Simulation summary

With r2SCAN+U, we obtain for W₃O₈ (tungsten oxide) in No. 65 a lightness (L*) of 38, a colour parameter a* of 8, a b* (CIELAB color) of -15 and a CIELAB chroma C* of 17.
Calculations on intermetallic Mg₁₅Sn in No. 187 with r2SCAN meta-GGA yield a lightness (L*) of 95, a colour parameter a* of 0.00, a b* (CIELAB color) of 0.00 and a CIELAB chroma C* of 0.00.